DFT results

1. Pd4CuAl3 [P4/mmm]: DFT (r2SCAN) nearest-neighbour Pd–Al distance 2.57 angstrom, nearest-neighbour Pd–Cu distance 2.63 angstrom
2. Y<sub>2</sub>Zr<sub>2</sub>O<sub>5</sub>Se<sub>2</sub> [I4/mmm]: DFT (r2SCAN) linear pressure coefficient of E<sub>g</sub> -9.6 meV/GPa, theoretical band gap volume deformation potential 1.17 eV, theoretical derivative of the smallest direct gap with respect to ln V 1.17 eV, bulk modulus 121 GPa